Crystal	System	Theory	Remark	Initial-state energy relative to the isolated neutral dangling bond and gas-phase HCl [eV]	ETS relative to neutral DB + HCl(g) [eV]	Final-state energy on the reaction path, measured from the unreacted neutral dangling bond and isolated HCl [eV]	ΔE_rxn (separated reactants → separated products) [eV]
near-interface Ga dangling bond backed by three N, Al₂O₃ on Al₀.₂₅Ga₀.₇₅N(0001)	0.9 Å into the Al0.25Ga0.75N from interface 1, the Ga face, (0001), of Al0.25Ga0.75N against Al2O3, total charge 0, reaction: Ga• + HCl → Ga-Cl + H	LC-ωPBE	one path at one site in one model; not checked against measurements	2.21	2.29	1.64	1.36
a Si dangling bond (backed by three O) near the interface of SiO2 on Si0.5Ge0.5(001) strained to Si	3.6 Å into the amorphous SiO2 from interface 2, total charge 0, reaction: Si• + HCl → Si-Cl + H	r²SCAN	one path at one site in one model; an end point may not be fully relaxed; not checked against measurements	-0.09	0.27	-0.46	-0.43
a Si dangling bond (backed by three O) near the interface of SiO2 on the polar faces of 4H-SiC	4.6 Å into the amorphous SiO2 from interface 1, the Si face, (0001), of 4H-SiC against SiO2, total charge 0, reaction: Si• + HCl → Si-Cl + H	r2SCAN+rVV10	one path at one site in one model; not checked against measurements	-0.33	0.07	-0.53	-0.40